| compound | system | functional | remark | calculated mean energy of the majority-spin W d level in the gap (above the valence band edge) [eV] | calculated bottom of the majority-spin W d level in the gap (above the valence band edge) [eV] | calculated top of the majority-spin W d level in the gap (above the valence band edge) [eV] | filling of the majority-spin W d level in the gap [%] | share on W of the majority-spin W d level in the gap [%] |
|---|---|---|---|---|---|---|---|---|
| tungsten-doped SnO2 (P42/mnm) with [W_Sn] = 8.6×10²⁰ cm⁻³ (3.12% of that sublattice) | periodic array of neutral dopants, at the undoped r2SCAN lattice, no spin-orbit coupling | r²SCAN | not checked against measurements | 1.57 | 1.55 | 1.58 | 100 | 70 |